DFT results

When the gas-phase ion-pair formation e⁻ + HfCl(NH3) → Hf(NH3)⁺ + Cl⁻ + e⁻ is calculated with r2SCAN-D4//ωB97X-D3(BJ) (remark: not checked against measurements), the thermochemical threshold at 0 K is 7.29 eV.